{"formula": "a-InGaZnO₄ (cooling rate 270 K/ps)", "case": "Zn atom (bonded to 4 O; 3.79 Å from the defect) at an O vacancy holding two H (charge +2; as one H on metal and a hydroxyl; the missing O was bonded to 2 In and 2 Ga; nearest metals Ga at 1.8 Å, In at 2.0 Å, Ga at 2.4 Å, In at 2.6 Å and In at 3.7 Å)", "xc": "r2SCAN meta-GGA", "remark": "not checked against measurements; a learned potential made the glass; without the cell's charged background, about 0.2 eV higher per unit of positive charge; with the core hole its sign may differ", "initial-state Zn 1s binding-energy shift (relative to its element's mean in the defect-free film) [eV]": 0.23, "initial-state Zn 1s binding-energy shift (relative to the same atom without the defect) [eV]": 0.07}